Simulation summary

low-density a-InGaZnO4 (ρ = 5.24 g/cm³), O atom (of a hydroxyl; neighbours Ga at 1.95 Å (which has 5 O), In at 2.28 Å (6 O); H at 0.964 Å; 0.96 Å from the defect) at interstitial H (charge -1; as a hydroxyl; nearest metals Ga at 2.4 Å, Zn at 2.8 Å, In at 2.9 Å, Ga at 3.0 Å and Ga at 3.2 Å) / r2SCAN meta-GGA (remark: not checked against measurements; a learned potential made the glass; it may ionize in a larger cell; metals trap two of the electrons, and in HSE06 such forms are almost never as stable as charge +1; includes a lasting rearrangement of the glass; without the cell's charged background, about 0.2 eV higher per unit of positive charge; with the core hole its sign may differ) / initial-state O 1s core-level binding energy shift relative to the O average in the defect-free film: 0.44 eV / O 1s BE shift (initial state only, same atom, defective minus pristine): 0.57 eV
m-Hf0.5Zr0.5O2 (010) slab in vacuum (P21/c, 6 cation layers), Hf and Zr in alternate planes, with 1 HF taken up on each face per 27 Å² cell / one-shot HSE06 on r2SCAN+rVV10 orbitals and geometries (remark: not checked against measurements; sensitive to the arrangement of H) / change in ionization potential relative to the bare film (from the bulk VBM, averaged over both surfaces): -0.32 eV
gaseous TiF3(NMe2), name: (dimethylamido)trifluorotitanium / binary-encounter-Bethe (BEB) theory on Hartree-Fock orbitals with an ωB97M-V threshold (remark: not checked against measurements; Hartree-Fock's electronic state may differ from DFT's) / maximum total electron ionization cross section σ_max: 12.4 Å² / peak position of the electron-impact ionization cross section: 98 eV
monoclinic P21/c ZrO2 with 6.25% cation-site B doping and 1.56% of O sites vacant for charge compensation, stress-free, one quasi-random Zr30B2O63 cell / r2SCAN meta-GGA / mean static dielectric constant at fixed strain: 19.0 / smallest principal component of the clamped static dielectric tensor: 16.6 / second-largest principal static permittivity at constant strain: 19.6 / largest principal low-frequency dielectric constant, clamped (fixed strain): 20.8
gaseous TiF4(NMe3), name: tetrafluoro(trimethylamine)titanium / ωB97M-V//ωB97X-D3(BJ) / ΔE for relaxation of the cation from the neutral geometry to a weakly bound fragment complex: -1.99 eV / energy change of the anion on relaxation from the neutral geometry: -0.85 eV
SiOₓ (amorphous, x = 1.75, cell formula Si40O70), reaction Si-O + HF → Si-F + H-O of one molecule with one Si-O bond, at one 1.63 Å bond picked for a low product, with the attacked Si bonded to 4 O, and the leaving O to 2 Si at an angle of 139° to the bond / r2SCAN on r2SCAN+rVV10 geometries (remark: not checked against measurements; the glass is a bond-switching model) / pre-reaction complex (PRC) formation energy from the free gas molecule and the empty glass host: -0.34 eV
dissociation of adsorbed RuOF into adsorbed RuF and O on O-precovered Ru(0001) (3.9 O atoms per nm²), 1.02 nm² cell / harmonic transition-state theory on rev-vdW-DF2 (remark: this method missed its lab check on clean surfaces' barriers) / log10(kf/s⁻¹) at 200 °C: 9.6 / log10(kf/s⁻¹) at 300 °C: 10.2 / log10(kf/s⁻¹) at 400 °C: 10.6 / log10 of the reverse rate coefficient in s⁻¹ per surface site at 300 °C, for unit coverages of the reacting species: 8.2
bare TiN(100) slab, reaction Ru(EtCp)(dmpd) → Ru(EtCp)* + dmpd* (Ru(EtCp)(dmpd) = (2,4-dimethylpentadienyl)(ethylcyclopentadienyl)ruthenium) at a full inhibitor layer of ethanol (bound by EtOH → C2H5O* + ½ H2; 6.7 per nm²), 1.78 nm² cell / r2SCAN+rVV10 (remark: not checked against measurements; a surface atom is drawn up, over an unknown barrier; from a constrained structure, not a true saddle) / apparent barrier (transition state vs. separated reactants): 6.63 eV / activation energy Ea referenced to the adsorbed state: 7.17 eV / ΔETS, inhibited minus uninhibited surface, each at its best site: 6.54 eV
gaseous Sb(NH2)2, name: diamidoantimony / ωB97M-V without VV10//ωB97X-D3(BJ) (remark: not checked against measurements) / mean static electronic polarizability volume α′: 9.56 Å3
Ru(CO)5/SiH3N(CH3)2 process 2 Ru(CO)5 (gas) + 3 SiH3N(CH3)2 (gas) -> Ru2Si3 (solid) + 3 CH3NCH2 (gas) + 10 CO (gas) + 6 H2 (gas) / rev-vdW-DF2 (remark: this method missed its lab check, putting depositions too far uphill) / reaction energy without zero-point or thermal corrections: 7.69 eV / ΔG_rxn (200 °C, each gas at 1 bar): -2.23 eV / ΔG_rxn (300 °C, each gas at 1 bar): -4.04 eV / ΔG_rxn (400 °C, each gas at 1 bar): -5.84 eV
gallium zinc oxide (amorphous, 2 Ga per 1 Zn), Zn atom (neighbours O at 1.94, 1.95 and 2.00 Å; nearest metal Ga at 2.94 Å; 2.58 Å from the defect) at an O vacancy (charge +1; the missing O was bonded to 2 Ga and 2 Zn; nearest metals Ga at 2.2 Å, Ga at 2.3 Å, Zn at 2.4 Å, Zn at 2.6 Å and Ga at 3.5 Å) / r2SCAN meta-GGA (remark: not checked against measurements; a learned potential made the glass; the isotropic part lacks core polarization; this form is never the stable one in HSE06) / isotropic ⁶⁷Zn hyperfine coupling constant: 80.6 MHz / principal value of A(⁶⁷Zn) with the smallest magnitude: 73.8 MHz / intermediate-magnitude principal value of the ⁶⁷Zn hyperfine tensor: 76.1 MHz / zinc-67 principal hyperfine parameter A of largest magnitude: 92.0 MHz
gas-phase reaction CH3CH2OH + cyclo[OSiH2OSiH2OSiH2] → CH3CH2OSiH2OSiH2OSiH2OH, second reactant: a molecular model of a siloxane ring of three Si; surface modeled: silica / PW6B95-D3(BJ)//ωB97X-D3(BJ) (remark: not checked against measurements) / 298 K reaction enthalpy: -28.1 kJ/mol
amorphous In-Ga-Zn oxide (In:Ga:Zn = 2:1:2), Ga atom (bonded to 4 O; 2.35 Å from the defect) at interstitial H (charge +1; as a hydroxyl; nearest metals Ga at 2.3 Å, Ga at 2.3 Å, Zn at 2.7 Å, In at 2.8 Å and Zn at 3.0 Å) / r2SCAN meta-GGA (remark: such values missed their lab check; a learned potential made the glass; the sign means little, as η is near 1) / nuclear quadrupole coupling constant C_Q of ⁷¹Ga: -14.8 MHz / electric field gradient asymmetry parameter: 0.94
carbon (Fd-3m, #227), substitutional cerium / DD-RSH-CAM / nearest-neighbor Ce-C distance (charge state +2): 1.85 Å / off-center distance of the Ce dopant, charge state +2: 0.34 Å / nearest-neighbor Ce-C distance (charge state +1): 1.89 Å / off-center distance of the Ce dopant, charge state +1: 0.23 Å / nearest-neighbor Ce-C distance (charge state 0): 1.97 Å / off-center distance of the Ce dopant, charge state 0: 0.05 Å
Al2 La1 (Fd-3m, #227), aluminum–lanthanum divacancy / r2SCAN meta-GGA (remark: this method missed its lab check on diffusion in compounds) / effective E_f of the defect in stoichiometric material at 300 °C: 2.50 eV
Co(0001) (clean surface), surface Co atom (bonded to 9 Co, and to N of the adsorbate; 0.2 Å above the adsorbate-free surface's top heavy atom; one of 2 alike) beside intact adsorbed SiMe2(NMe2)2, coverage 1.19 per nm² / r2SCAN on r2SCAN+rVV10 geometries / Bader charge on Co in the ground state: 0.12 e / Bader charge on core-ionised Co, counting the hole's positive charge: 0.02 e / ground-state spin moment localized on Co: 1.86 μ_B / spin magnetic moment localised on the cobalt site with the core-level vacancy present: 0.56 μ_B